Simulation summary

HISS run on C dangling bond with threefold Si back-bonding near the nitrided SiO2/4H-SiC interfaces on the polar c-plane faces, 1.0 Å into the 4H-SiC from interface 2, the C face, (000-1), of 4H-SiC against nitrided SiO2 (remark: one site in one model; shallow levels aren't counted) finished: trap charge state in equilibrium with EF at Ev of 4H-SiC = 0.00 e, stable charge state for EF at the 4H-SiC conduction band minimum = -1 e